Simulation summary

## rhombohedral Bi2GeSnTe5 (space group R3m, rhombohedral)
rev-vdW-DF2 results
remark: doubtful: the gap is so narrow that the bands may be inverted
mh* (harmonic average over directions): 0.329 m_e

## monoclinic InO6SbSr2 (space group C2/m, monoclinic)
PBEsol results
remark: doubtful
mh* (harmonic average over directions): 1.761 m_e

## monoclinic BaCa3SrTe5 (space group Cm, monoclinic)
PBEsol results
mh* (harmonic average over directions): 0.324 m_e
Γ-point frequency of the computational cell's topmost phonon branch: 186.7 cm⁻¹
formation energy referenced to the C2/m phases of BaCa4Te5 and BaSr4Te5: 4.885 meV per atom

## rhombohedral Cd2MgTe4Zn (space group R3m, rhombohedral)
r²SCAN+SOC results
mh* (harmonic average over directions): 0.222 m_e

## tetragonal Ca2CuInS4 (space group I-42m, tetragonal)
PBEsol results
remark: doubtful
mh* (harmonic average over directions): 2.373 m_e

## monoclinic I2Se2Zr (space group C2/m, monoclinic)
optB88-vdW results
mh* (harmonic average over directions): 1.496 m_e

## orthorhombic CsKS2 (space group Imm2, orthorhombic)
LDA results
remark: doubtful
mh* (harmonic average over directions): 2.385 m_e

## monoclinic GeO7SiY2 (space group P21/m, monoclinic)
SOGGA11 results
remark: doubtful
mh* (harmonic average over directions): 4.874 m_e

## tetragonal ILaO4Sb2 (space group P4/mmm, tetragonal)
PBEsol results
mh* (harmonic average over directions): 0.777 m_e
Voigt–Reuss–Hill shear modulus: 39.01 GPa
Hill-averaged Young's modulus: 99.03 GPa
elastic modulus C11: 163.0 GPa
elastic modulus C12: 74.04 GPa

## monoclinic AlLi2O4Rh (space group P2/m, monoclinic)
r²SCAN+D3(BJ)-ATM results
remark: doubtful
mh* (harmonic average over directions): 4.741 m_e

## monoclinic Al5AsSb4 (space group Cm, monoclinic)
LDA results
mh* (harmonic average over directions): 0.206 m_e

## rhombohedral Mg4S2SeTe (space group R3m, rhombohedral)
PBEsol results
mh* (harmonic average over directions): 0.455 m_e
Voigt–Reuss–Hill shear modulus: 14.89 GPa
Hill-averaged Young's modulus: 40.47 GPa
elastic modulus C11: 73.42 GPa
elastic modulus C12: 36.81 GPa